Simulation summary

formula	system	functional	remark	result
Ge(111) with one Cl on each top Ge atom	etch step (*Ge)3GeCl + H(g) → (*Ge)2GeHCl + *Ge• (H• breaking the Ge-Ge back bond), cell area 1.25 nm²	RPBE//r²SCAN+rVV10	r2SCAN+rVV10 missed its lab check on barriers; its electronic state is in doubt; semilocal DFT tends to lower or remove radicals' barriers; the saddle may be that of another motion	transition-state energy relative to the final state, ETS − EFS 0.84 eV
α-cristobalite SiO2(101) with 4.9 single silanols per nm²	C atom (in C6H16NSi; bonded to 3 H and Si; one of 2 alike) of the adsorbed product of the step O-H* + SiMe3(NEt2) → O-SiMe2(NEt2)* + CH4, coverage 0.61 per nm²	HSE06 ΔSCF on r²SCAN+rVV10 geometries	not checked against measurements; the product may have lower forms	core-level C 1s binding-energy shift (relative to C bonded to 3 H and Si in gaseous SiMe3(NEt2)) 0.44 eV
gallium nitride (GaN)	hydrogen-iron pair (H_i–Fe_Ga), charge 0, spin 2, about Cs symmetry, nucleus: Ga with 4 N at 1.94 to 1.96 Å, 2.93 Å from the atom with the most spin, mean of 2 alike	DD-PBE0 on HSE06 geometries	the isotropic part lacks core polarization	A_iso(⁶⁹Ga) 8.34 MHz; anisotropic part (A∥ − a_iso)/2 of the ⁶⁹Ga hyperfine interaction 0.89 MHz
a-InGaZnO (In:Ga:Zn = 1:4:1)	O atom (of a hydroxyl; neighbours Ga at 1.86 Å (which has 4 O), Zn at 2.02 Å (5 O); H at 0.969 Å; 0.97 Å from the defect) at interstitial H (charge +1; as a hydroxyl; nearest metals Ga at 2.3 Å, Zn at 2.5 Å, Ga at 2.5 Å, Ga at 2.5 Å and Zn at 2.8 Å)	LAK ΔSCF on r²SCAN geometries	a learned potential made the glass; without the cell's charged background, about 0.2 eV higher per unit of positive charge	XPS chemical shift ΔEb of the O 1s level relative to its mean in the defect-free film 1.53 eV